Simulation summary

PBEsol gives the band of the C-H stretch of CH3 bonded to N (the 2nd highest in wavenumber of 4 such; 4 modes per cell) at the reacting site after the step Ti(NMe2)4 → Ti(NMe2)3* + NMe2* on adsorbate-free Ru(0001) (1.0 nm² cell) (remark: such values missed their lab check in r2SCAN+rVV10; the product may have lower forms) a harmonic wavenumber (intensity-weighted mean) of 2882 cm-1.

PBEsol on HSE06 geometries predicts that the S_N-Sc_Al associate in wurtzite AlN (charge 0, spin 1/2, about Cs symmetry, nucleus: Sc with 4 N at 2.05 to 2.46 Å and 1 S at 2.39 Å, part of the defect and with the most spin) (remark: not checked against measurements) has a quadrupole coupling eQVzz/h of ⁴⁵Sc of -21.5 MHz.

r2SCAN gives Hf at the Σ13 (431)[-111] STGB in bcc Mo (one solute atom per 1.01 nm²) (remark: only its sign was checked against measurements) a Rice-Wang change in the work of separation per solute atom (negative if embrittling) (solute at its most stable site on either fracture surface) of 0.08 eV and a change in the work of separation per area (solute at its most stable site on either fracture surface) of 0.01 J/m².

HSE06 on r²SCAN geometries gives a Ga atom (bonded to 4 O; 3.36 Å from the defect) at interstitial H (charge -1; as H on metal; nearest metals Ga at 1.7 Å, In at 1.9 Å, In at 2.4 Å, Ga at 2.9 Å and Ga at 3.4 Å) in amorphous InGaO_x (In/Ga = 1/2) (remark: such values missed their lab check; a learned potential made the glass; usually not the lowest form at this charge) a quadrupole coupling C_Q of ⁷¹Ga of 23.0 MHz.

r2SCAN predicts that Mn replacing Al at the Σ9 (221) symmetric tilt boundary about [1-10] in CsCl-type NiAl (most stable site, one solute atom per 0.74 nm²) has a shortest Mn-Ni distance from the solute of 2.46 Å, a shortest Mn-Al distance from the solute of 2.64 Å, a Bader charge of the Mn solute of 0.54 e, a Hirshfeld magnetic moment of the Mn solute of 3.69 μB and a Voronoi volume of the Mn solute of 13.3 Å³.

HSE06-D3(BJ)//r²SCAN+rVV10 predicts that the etch step (*Ge)(*GeH)2GeH → the surface without it + GeH2(g) (GeH2 leaving, with its neighbour's H) on (110)-oriented germanium in which every top surface atom carries one H atom (1.36 nm² cell) (remark: its k-points omit Γ, so the gap may be too wide; the saddle covers only part of the step) has a calculated gap of the thin slab with its surface states (at the transition state) of 1.09 eV.

rev-vdW-DF2 predicts that the band of the torsion of OH bonded to Hf (one mode per cell) at the reacting site before the step Hf-O-H* + SiMe3(NMe2) → Hf-O-SiMe3* + HNMe2 (earlier: HfCl4 binds at O-H and loses Cl as HCl, then H2O replaces the grafted group's Cl with OH, releasing HCl (three times)) on (101)-oriented alpha-cristobalite SiO2 with 4.9 Q3 Si-OH surface sites per nm² (1.6 nm² cell) (remark: such values missed their lab check in r2SCAN+rVV10; less sure, as it couples to atoms that were held) has a harmonic wavenumber of 439 cm-1.

LAK ΔSCF on r²SCAN geometries gives the nearest metal to an H on metal at an O vacancy holding two H (charge +2) in amorphous InGaO_x (In/Ga = 1/5) (remark: not checked against measurements; a learned potential made the glass; without the cell's charged background, about 0.2 eV higher per unit of positive charge; some sites include a lasting rearrangement of the glass) a core-level Ga 2p binding-energy shift (relative to its element's mean in the defect-free film, mean over 9 sites where that is Ga) of 0.24 eV, a core-level Ga 2p binding-energy shift (relative to its element's mean in the defect-free film, lowest of 9 sites where that is Ga) of -0.09 eV, a core-level Ga 2p binding-energy shift (relative to its element's mean in the defect-free film, highest of 9 sites where that is Ga) of 0.59 eV, a core-level Ga 2p binding-energy shift (relative to its element's mean in the defect-free film, mean over the 4 sites where it's bonded to 3 O and 1 H) of 0.36 eV and a core-level Ga 2p binding-energy shift (relative to its element's mean in the defect-free film, mean over the 5 sites where it's bonded to 4 O and 1 H) of 0.14 eV.

r2SCAN gives Be migration by the vacancy mechanism in W2C in P-31m (on W's site, paired with a vacancy of W) (remark: this method missed its lab check) an activation energy of diffusion at a fixed vacancy concentration of 2.40 eV.

r2SCAN predicts that V_OH defect (one H inside an O vacancy) in a-In-Sn-Zn-O with In:Sn:Zn = 3:1:2 (12 sampled sites that can trap electrons, Fermi level at the conduction band minimum) (remark: a learned potential made the glass; not checked against measurements) has a share of sites whose stable charge is +1 of 100 %.

r²SCAN on HSE06 geometries gives the C_O-Zn_Ga associate in β-Ga2O3 (charge 0, spin 1/2, on the Ga site with 4 O at a mean 1.84 Å and the O site with 3 Ga at a mean 1.87 Å, about C1 symmetry) a net spin on all the C atoms of 0.64 electrons, a net spin on all the Ga atoms of 0.04 electrons, a net spin on all the O atoms of 0.22 electrons and a net spin on all the Zn atoms of 0.11 electrons.

r2SCAN gives a hydroxyl's H at an O vacancy holding two H (charge +2) in amorphous multicomponent oxide with In, Ga and Zn cations in a mole ratio of 2:1:2 (remark: such values missed their lab check, which had only other elements; a learned potential made the glass; some sites aren't minima in HSE06; some sites include a lasting rearrangement of the glass) a size of the quadrupole coupling C_Q of ²H (mean over 7 sites) of 0.221 MHz, a size of the quadrupole coupling C_Q of ²H (lowest of 7 sites) of 0.153 MHz, a size of the quadrupole coupling C_Q of ²H (highest of 7 sites) of 0.274 MHz and a scatter (1σ) of the size of the quadrupole coupling C_Q of ²H (over 7 sites) of 0.044 MHz.

harmonic transition-state theory on r²SCAN+rVV10//rev-vdW-DF2 gives SiH2Cl2(ads) → SiHCl2(ads) + H(ads) on TaSi2(10-12) (Si termination, I precoverage 6.5 nm⁻²) (1.53 nm² cell) (remark: the same calculation in rev-vdW-DF2 missed its lab check on clean surfaces' barriers; the surface itself rearranges; an adsorbed state may be short-lived; it may split as it lands; the barrier may be too high, as the path starts above the reactants' lowest state; the layer rearranges into a higher form than its reference, and a lower one may exist; the search may have missed a lower arrangement of the layer) a log10 of the forward rate constant in s⁻¹ (200 °C) of -19.1, a log10 of the forward rate constant in s⁻¹ (300 °C) of -13.7 and a log10 of the forward rate constant in s⁻¹ (400 °C) of -9.9.

r²SCAN+rVV10 gives the reaction GeH4(g) → GeH3* + H* (dissociative adsorption) at two top atoms that face each other across a trough (bare Si and bare Si) on H/Si(110) surface, H-covered everywhere but the reaction site (1.25 nm² cell) (remark: not checked against measurements) an adsorption energy before reaction (negative if bound) of -0.10 eV and a reaction energy (from the separated reactants to the product) of -2.49 eV.

rev-vdW-DF2 gives the reaction SiI2N(C(CH3)(NCH(CH3)2))(CH(CH3)2)* → SiIN(C(CH3)(NCH(CH3)2))(CH(CH3)2)* + I* on Ni/Si-terminated NiSi(010) (axes b < a < c) a Si-I distance in the transition state (breaking bond) of 3.01 Å, a magnitude of the transition state's imaginary frequency (rigid slab) of 68 cm-1, a net Bader charge on the adsorbate in the transition state of -1.59 e and a zero-point correction to the forward barrier of -0.02 eV.

TASK on r²SCAN geometries gives SnO2 (P42/mnm) with P on 2.08% of the Sn sites (5.7×10²⁰ cm⁻³) (periodic array of neutral dopants, at the undoped r2SCAN lattice, no spin-orbit coupling) (remark: not checked against measurements) a Fermi level above the conduction band edge of 0.836 eV.

HSE06 ΔSCF on r²SCAN geometries predicts that an O atom (neighbours Ga at 1.81 Å (which has 4 O), Zn at 2.00 Å (4 O), In at 2.08 Å (5 O); 2.46 Å from the defect) at an O vacancy (charge +2; the missing O was bonded to 1 In, 1 Ga and 1 Zn; nearest metals In at 2.2 Å, Ga at 2.5 Å, Zn at 2.7 Å, Zn at 2.7 Å and In at 3.5 Å) in amorphous multicomponent oxide with In, Ga and Zn cations in a mole ratio of 3:2:1 (remark: not checked against measurements; a learned potential made the glass; without the cell's charged background, about 0.2 eV higher per unit of positive charge) has a core-level O 1s binding-energy shift (relative to its element's mean in the defect-free film) of 0.43 eV.

r2SCAN predicts that the V_O-H_i associate in cubic Y2O3 in Ia-3 (charge +1, C1 symmetry, local vibrational mode: the 3rd highest of 3) (remark: the H fills the vacancy) has a share of the mode's kinetic energy (on the defect's H) of 0.95 and an angle of the motion from a ⟨110⟩ direction (for the defect's H) of 26 degrees.

r²SCAN+rVV10 gives the reaction Hf-O + H2S → Hf-SH + H-O of one molecule with one Hf-O bond in amorphous HfSiO4 (at one 2.09 Å bond picked for a low transition state, with the attacked Hf bonded to 6 O, and the leaving O to 3 Hf at angles of 97° and 151° to the bond, with the molecule beside it, before it reacts) (remark: a learned potential made the glass) a Bader charge of the attacked Hf of 2.55 e, a Bader charge of the leaving O of -1.30 e, a Bader charge of the molecule's S of -0.28 e and a Bader charge of the transferred H of 0.08 e.

r²SCAN+rVV10//rev-vdW-DF2 predicts that 3 HfI4(g) + 4 (CH3)2NNH2(g) → Hf3N4(s) + 4 CH3NCH2(g) + 12 HI(g) (remark: this method missed its lab check, putting depositions too far uphill) has an electronic reaction energy of 5.70 eV, a reaction free energy with each gas at 1 bar (200 °C) of -1.90 eV, a reaction free energy with each gas at 1 bar (300 °C) of -3.08 eV and a reaction free energy with each gas at 1 bar (400 °C) of -4.27 eV.

r²SCAN with HSE06 band edges predicts that Li_La in rhombohedral perovskite LaAlO3 (with the pure elements as reservoirs) (remark: not checked against measurements) has a formation energy with Fermi level in mid gap of 5.45 eV and a most stable charge with Fermi level in mid gap of -2 e.

HSE06 gives Ba on Hf's site next to W on Hf's site in monoclinic HfO2 in P21/c (charge +1, spin 1/2, about C1 symmetry, nucleus: O with 1 O at 2.03 Å and 4 Hf at 2.15 to 2.79 Å, with the most spin) (remark: a lower, rearranged state exists) a net p spin on the atom (in its PAW sphere) of 0.473 electrons.

r²SCAN ΔSCF on r²SCAN+rVV10 geometries predicts that a Cl atom (bonded to Mo; Cl-Mo 2.28 Å) of intact adsorbed MoO2Cl2 on bare (110) face of InP (coverage 0.68 per nm²) (remark: not checked against measurements; less sure, as electrons probably drifted into a level that the hole pulls down) has a core-level Cl 2p3/2 binding-energy shift (relative to Cl bonded to Mo in gaseous MoO2Cl2) of -2.94 eV and a final-state (screening) part of the Cl 2p3/2 shift (relative to Cl bonded to Mo in gaseous MoO2Cl2) of -1.95 eV.

PBEsol on HSE06 geometries gives Pd on Si's site in 4H-SiC in P63mc (4H polytype, charge 0, spin 1, on the hexagonal site of Si, about Cs symmetry, nucleus: C with 4 Si at 1.88 to 1.89 Å, 4.75 Å from the atom with the most spin, mean of 6 alike) (remark: the ground state is unsure) an isotropic ¹³C hyperfine coupling a of 5.50 MHz, an axial ¹³C hyperfine coupling b (A∥ = a + 2b) of 1.08 MHz and a net spin on the atom (in its Voronoi cell) of 0.020 electrons.